Computed values

Calculations on the reaction Rh(MeCp)(chd)* → Rh(MeCp)* + chd* on Rh(211) (chd: 1,3-cyclohexadiene) with RPBE//rev-vdW-DF2 (remark: DFT didn't follow the whole path) yield an activation barrier from the adsorbed reactant of 0.03 eV and an energy of the transition state relative to the gas-phase reactant of -0.05 eV.
With r2SCAN+rVV10//rev-vdW-DF2, we obtain for the elementary step Al(CH3CH(CH2)CH3)2(Me-amd)* → Al(CH3CH(CH2)CH3)2* + Me-amd* on the mixed Al/Co termination of CoAl(110) (Me-amd: N,N'-dimethylacetamidinate) (remark: the same calculation in rev-vdW-DF2 missed its lab check; the program warned about an electronic state; the slab's lower magnetic state isn't used) an activation barrier from the adsorbed reactant of 0.12 eV.
With rev-vdW-DF2, we obtain for the reaction RuO(EtCp)* → RuO* + (EtCp)* on Ru(10-15) (remark: this method missed its lab check; the barrier may be too low, as DFT didn't follow the whole path) an activation barrier from the adsorbed reactant of 0.33 eV.
With RPBE//rev-vdW-DF2, we obtain for TiI2* → TiI* + I* on N/Ti-terminated TiN(100) (remark: the saddle has no imaginary mode on a rigid slab) an activation barrier from the adsorbed reactant of 1.33 eV.
With optB88-vdW//rev-vdW-DF2, we obtain for the reaction MoO2NCl* → MoO2N* + Cl* on Mo/N-terminated β-Mo2N(001) (remark: the same calculation in rev-vdW-DF2 missed its lab check) an activation barrier from the adsorbed reactant of 0.12 eV.
Calculations on the reaction C2H5* → C2H4* + H* on Si-terminated PtSi(011) (axes b < a < c) with optB88-vdW//rev-vdW-DF2 (remark: the same calculation in rev-vdW-DF2 missed its lab check) yield an activation barrier from the adsorbed reactant of 1.59 eV.
Calculations on Ir(CO)* → Ir* + CO* on the Ir(111) surface with r2SCAN+rVV10//rev-vdW-DF2 (remark: the same calculation in rev-vdW-DF2 missed its lab check) yield an activation barrier from the adsorbed reactant of 0.45 eV.
Calculations on the reaction IrCl(CO)* → Ir(CO)* + Cl* on Si-terminated IrSi(011) (axes b < a < c) with optB88-vdW//rev-vdW-DF2 (remark: the same calculation in rev-vdW-DF2 missed its lab check) yield an activation barrier from the adsorbed reactant of 0.39 eV.
Calculations on the reaction Cu(P(CH3)3)(acac)* → Cu(P(CH3)3)* + acac* on Cu(111) (acac: acetylacetonate) with r2SCAN+rVV10//rev-vdW-DF2 (remark: the same calculation in rev-vdW-DF2 missed its lab check) yield an activation barrier from the adsorbed reactant of 0.33 eV and an energy of the transition state relative to the gas-phase reactant of -2.01 eV.
Calculations on the reaction Ti(N(CH3)2)(Cp)* → Ti(N(CH3)2)* + (Cp)* on Si-terminated C49-TiSi2(021) (axes a < c < b) with rev-vdW-DF2 (remark: this method missed its lab check) yield an activation barrier from the adsorbed reactant of 1.49 eV.
With r2SCAN+rVV10//rev-vdW-DF2, we obtain for the elementary step AlCl3* + * → AlCl2* + Cl* on W(110) (remark: the same calculation in rev-vdW-DF2 missed its lab check; it probably has a faster way to split) an activation barrier from the adsorbed reactant of 0.05 eV and an energy of the transition state relative to the gas-phase reactant of -2.68 eV.
Calculations on cleavage of hydrogen from surface-bound SiH2Cl2, with SiHCl2 and H both staying adsorbed, on Mo3Si(110) terminated by silicon with optB88-vdW//rev-vdW-DF2 (remark: the same calculation in rev-vdW-DF2 missed its lab check; the top lies below the separated reactants or products) yield an activation barrier from the adsorbed reactant of 0.15 eV and an energy of the transition state relative to the gas-phase reactant of -1.29 eV.
With RPBE//rev-vdW-DF2, we obtain for the reaction SiCl3I* → SiCl2I* + Cl* on Si-terminated TiSi(210) (axes b < c < a) (remark: DFT didn't follow the whole path) an activation barrier from the adsorbed reactant of 0.54 eV and an energy of the transition state relative to the gas-phase reactant of 0.55 eV.
Calculations on the reaction SiCl3OC(CH3)(CHC(CH3)(O))* → acac* + SiCl3* on Ru/Si-terminated CsCl-type RuSi(110) (acac: acetylacetonate) with rev-vdW-DF2 (remark: this method missed its lab check; a lower, chelated state may have been missed; DFT didn't follow the whole path) yield an activation barrier from the adsorbed reactant of 0.69 eV.
Calculations on the reaction Co(cyclo[CCHCHCHCH])* → Co* + cyclo[CCHCHCHCH]* on Co(0001) with optB88-vdW//rev-vdW-DF2 (remark: the same calculation in rev-vdW-DF2 missed its lab check; the saddle has no imaginary mode on a rigid slab) yield an activation barrier from the adsorbed reactant of 0.75 eV.
With rev-vdW-DF2, we obtain for the surface reaction CHC* → C2* + H* on the Si-terminated MnP-type RhSi(011) surface (axes b < a < c) (remark: this method missed its lab check) an activation barrier from the adsorbed reactant of 1.83 eV.
Calculations on the dissociation of adsorbed SiFCH3 into adsorbed CH3 and SiF on Si-terminated hexagonal MoSi2(10-11) with RPBE//rev-vdW-DF2 yield an activation barrier from the adsorbed reactant of 1.20 eV.
Calculations on the surface reaction C2H5_ads → CH3_ads + CH2_ads at the Al/Ir-terminated (110) surface of IrAl with RPBE//rev-vdW-DF2 yield an activation barrier from the adsorbed reactant of 1.70 eV.
Calculations on the transfer of one CH3NC(CH3)NCH2 ligand from adsorbed Rh(CH3NC(CH3)NCH2)(CO)2 onto the Al/Rh-terminated RhAl(110) surface to leave adsorbed Rh(CO)2 with optB88-vdW//rev-vdW-DF2 (remark: the same calculation in rev-vdW-DF2 missed its lab check) yield an activation barrier from the adsorbed reactant of 0.22 eV.
Calculations on Al(CH3)BrCl* ⟶ Al(CH3)Cl* + Br* at the Al-terminated (110) facet of γ-phase TiAl with RPBE//rev-vdW-DF2 yield an activation barrier from the adsorbed reactant of 0.14 eV and an energy of the transition state relative to the gas-phase reactant of -0.83 eV.
Calculations on cleavage of fluorine from surface-bound SiFI, with SiI and F both staying adsorbed, on CoSi2(111) terminated by silicon with optB88-vdW//rev-vdW-DF2 (remark: the same calculation in rev-vdW-DF2 missed its lab check) yield an activation barrier from the adsorbed reactant of 0.85 eV.
Calculations on CH3CHCHC* → CH2CHCHC* + H* on Co/Si-terminated CoSi(100) with r2SCAN+rVV10//rev-vdW-DF2 (remark: the same calculation in rev-vdW-DF2 missed its lab check; the slab's lower magnetic state isn't used) yield an activation barrier from the adsorbed reactant of 1.00 eV.
With rev-vdW-DF2, we obtain for the reaction Mo((CH3)3CN)2(N(CH3)2)2* → Mo((CH3)3CN)2(N(CH3)2)* + N(CH3)2* on Mo(110) precovered with 9.1 NH per nm² (lateral cell area: 1.75 nm²) (remark: this method missed its lab check on clean surfaces' barriers; it may split as it lands; the layer rearranges into a higher form than its reference, and a lower one may exist) an activation barrier from the adsorbed reactant of 0.81 eV.
With RPBE//rev-vdW-DF2, we obtain for CHOH(a) → CH(a) + OH(a) on the nickel (111) surface an activation barrier from the adsorbed reactant of 0.76 eV.
Calculations on the reaction Al(CH3)2ClI* → Al(CH3)2I* + Cl* on Al-terminated θ-CuAl2(001) with r2SCAN+rVV10//rev-vdW-DF2 (remark: the same calculation in rev-vdW-DF2 missed its lab check; a lower path, on which other bonds change too, may exist) yield an activation barrier from the adsorbed reactant of 0.67 eV.
With RPBE//rev-vdW-DF2, we obtain for the reaction CH3OH* → CH3* + OH* on Al-terminated Al3Ti(110) an activation barrier from the adsorbed reactant of 1.15 eV and an energy of the transition state relative to the gas-phase reactant of 0.90 eV.
With optB88-vdW//rev-vdW-DF2, we obtain for SiCl4_ad → SiCl3_ad + Cl_ad on δ-Ni2Si (100) (Ni-terminated, axes b < a < c) (remark: the same calculation in rev-vdW-DF2 missed its lab check; the saddle is mainly another motion than the bond's breaking) an activation barrier from the adsorbed reactant of 0.44 eV and an energy of the transition state relative to the gas-phase reactant of -0.55 eV.
Calculations on the reaction AlCpCl* → AlCl* + (Cp)* on Al-terminated Al3Ta(110) with r2SCAN+rVV10//rev-vdW-DF2 (remark: the same calculation in rev-vdW-DF2 missed its lab check) yield an activation barrier from the adsorbed reactant of 0.82 eV.
Calculations on PH3* → PH2* + H* on Al/Ni-terminated NiAl(110) with optB88-vdW//rev-vdW-DF2 (remark: the same calculation in rev-vdW-DF2 missed its lab check) yield an activation barrier from the adsorbed reactant of 0.38 eV and an energy of the transition state relative to the gas-phase reactant of -0.50 eV.
With optB88-vdW//rev-vdW-DF2, we obtain for the reaction CHCHCHCC* → C2H2* + CHCC* on Si-terminated NbSi2(10-12) (remark: the same calculation in rev-vdW-DF2 missed its lab check; the barrier may be far too high, as the path may not begin at the reactant's lowest pose) an activation barrier from the adsorbed reactant of 1.68 eV.
Calculations on CH2OH* → HCHO* + H* on the Ni/Si-terminated NiSi(010) surface (lattice parameters b < a < c) with RPBE//rev-vdW-DF2 yield an activation barrier from the adsorbed reactant of 0.41 eV.
Calculations on cleavage of hydrogen from surface-bound CH3CCHCCH2, with CH2CCHCCH2 and H both staying adsorbed, on RuAl(100) terminated by aluminum with RPBE//rev-vdW-DF2 yield an activation barrier from the adsorbed reactant of 1.59 eV.